Computed values

[r²SCAN+rVV10] free-standing (111) slab of cubic (Fm-3m) ZrO2 with 5 cation layers, with 2 H2O taken up on each face per 45 Å² cell (remark: not checked against measurements): total energy of the corresponding bulk phase relative to the bulk m-phase (P21/c) = 138.1 meV per cation
[LDA on r²SCAN+rVV10 geometries] a free-standing (101) film of 8 cation layers cut from polar orthorhombic (Pca21) Hf0.5Zr0.5O2, polar axis c, Hf and Zr in alternate planes, in-plane lattice relaxed, with areas as cut, bare, faces named by its polarization as cut (remark: not checked against measurements): total energy of the corresponding bulk phase relative to the bulk m-phase (P21/c) = 43.3 meV per cation
[r²SCAN+rVV10] a free-standing (112) film of 10 cation layers cut from tetragonal (P42/nmc) HfO2, indexed on a 3.6 × 3.6 × 5.2 Å cell, bare (remark: not checked against measurements): total energy of the corresponding bulk phase relative to the bulk m-phase (P21/c) = 127.8 meV per cation